hybrid DFT (HSE06) run on Cd2CuInSe4(010) surface (space group Cm), film 10.5 angstroms in thickness finished: ionization energy = 5.56 eV
DFT (PBEsol) run on O8SiTi2Zr(100) surface (space group Cmmm), film 9.5 angstroms in thickness finished: ionization energy = 6.85 eV